{"formula": "Ta6GeSi", "sg": "Pm-3", "case": "+1% biaxial strain in the (110) plane", "xc": "r2SCAN", "N(E) within ~0.2 eV of EF [states/eV per atom]": 0.963}